tetragonal Li₂TaNbO₆ (space group P4/m, #83)
functional: MACE-MPA-0 (machine-learned potential)
G_VRH: 92.70 GPa
VRH Young's modulus: 227.9 GPa
C11: 223.2 GPa
C12: 96.18 GPa
C13: 57.44 GPa
C33: 423.1 GPa

orthorhombic RbLaOSe (space group Pmm2, #25)
functional: DFT (PBEsol)
G_VRH: 11.00 GPa
VRH Young's modulus: 29.19 GPa
ν (Hill average): 0.327
polycrystalline longitudinal elastic wave velocity v_l: 3.169 km s⁻¹
polycrystalline shear wave velocity: 1.609 km s⁻¹

CuAu-ordered GaAlAs₂ (space group P4̄m2, #115)
functional: DFT (PBE)
G_VRH: 40.21 GPa
VRH Young's modulus: 99.79 GPa
ν (Hill average): 0.241
Vickers hardness H_V from an empirical formula: 6.072 GPa
polycrystalline longitudinal elastic wave velocity v_l: 5.218 km s⁻¹

hexagonal YCo₃AlSi (space group P6₃/mmc, #194)
functional: MACE-MPA-0 (machine-learned potential)
G_VRH: 74.79 GPa
VRH Young's modulus: 191.0 GPa
C11: 231.4 GPa
C12: 86.09 GPa
C13: 102.1 GPa
C33: 241.7 GPa

cubic BaSrTa₂O₆ (space group Fm3̄m, #225)
functional: SevenNet-0 (machine-learned potential)
G_VRH: 75.21 GPa
VRH Young's modulus: 196.7 GPa
ν (Hill average): 0.308
polycrystalline longitudinal elastic wave velocity v_l: 5.745 km s⁻¹
polycrystalline shear wave velocity: 3.028 km s⁻¹
elastic-constant Debye temperature T_D: 420.0 K

rhombohedral PbCd₃Te₄ (space group R3m, #160)
functional: SevenNet-0 (machine-learned potential)
G_VRH: 7.58 GPa
VRH Young's modulus: 21.05 GPa
C11: 42.93 GPa
C12: 25.84 GPa
C13: 24.19 GPa
C33: 50.46 GPa

monoclinic Ga₄Al₄N₇P (space group Cm, #8)
functional: MACE-MPA-0+D3(BJ) (machine-learned potential)
G_VRH: 80.64 GPa
VRH Young's modulus: 204.2 GPa
ν (Hill average): 0.266
Vickers hardness H_V from an empirical formula: 12.18 GPa
polycrystalline longitudinal elastic wave velocity v_l: 7.515 km s⁻¹
polycrystalline shear wave velocity: 4.243 km s⁻¹

orthorhombic CdHgS₂ (space group Pmn2₁, #31), using the CdHgSe₂ cell parameters
functional: Stillinger-Weber (force field)
G_VRH: 29.20 GPa
VRH Young's modulus: 72.18 GPa
ν (Hill average): 0.236
polycrystalline longitudinal elastic wave velocity v_l: 3.882 km s⁻¹
polycrystalline shear wave velocity: 2.282 km s⁻¹
elastic-constant Debye temperature T_D: 248.2 K

hexagonal CaY₆Li (space group P6̄m2, #187)
functional: PET-MAD-S 1.6 (machine-learned potential)
G_VRH: 13.87 GPa
VRH Young's modulus: 36.19 GPa
C11: 51.35 GPa
C12: 25.47 GPa
C13: 16.32 GPa
C33: 58.42 GPa

rhombohedral Al₃InGaN₅ (space group R3m, #160)
functional: SevenNet-l3i5 (machine-learned potential)
G_VRH: 108.4 GPa
VRH Young's modulus: 282.6 GPa
C11: 420.5 GPa
C12: 164.2 GPa
C13: 116.1 GPa
C33: 526.7 GPa

Fe3Cu5 (space group P4mm)
functional: MACE-MPA-0 (machine-learned potential)
G_VRH: 44.43 GPa
VRH Young's modulus: 119.8 GPa
ν (Hill average): 0.348

monoclinic ScAlSi₂O₇ (space group C2, #5)
functional: MACE-MPA-0 (machine-learned potential)
G_VRH: 73.67 GPa
VRH Young's modulus: 192.7 GPa
ν (Hill average): 0.307
polycrystalline longitudinal elastic wave velocity v_l: 8.870 km s⁻¹
polycrystalline shear wave velocity: 4.676 km s⁻¹
elastic-constant Debye temperature T_D: 705.1 K